Calculated properties

[r2SCAN meta-GGA] Ta6As5P (space group P-62m, no. 189): volume = 17.1 Å³ per atom